Computed values

crystal  symmetry  system  functional  result
In₄Sb₃N  P4̄3m  -  AM05  formation energy 0.10 eV/atom
ZrNbMo₂N₄  P2/m  -  GGA-PBEsol  bulk modulus 329 GPa
YFe₄Al₈  I4/mmm  (001)-plane biaxial strain: -1.6%  GGA-PBEsol  lattice strain perpendicular to the (001) planes 0.673 %
rutile TaO₂  -  -  WC  average DOS within approximately ±0.2 eV of the Fermi level 0.395 states/eV per atom